DFT results

1. monoclinic HfO$_2$($\bar{1}$11) chlorinated to 2.3 Cl/nm² at terminal sites and 6.9 Cl/nm² at bridging sites, reaction Mo(PhEt)2 → Mo(PhEt)* + PhEt (Mo(PhEt)2 = bis(ethylbenzene)molybdenum), supercell area 1.31 nm², p$_{gas}$ = 10 Pa: transition-state theory on rev-vdW-DF2//r²SCAN+rVV10 (remark: not checked against measurements; includes the strain of a crowded layer) k$_B$ T² d ln k$_{des}$/dT for the gaseous product at 250 °C 0.49 eV, decadic logarithm of the rate constant for release of the gaseous product from the surface in s⁻¹ at 250 °C 12.0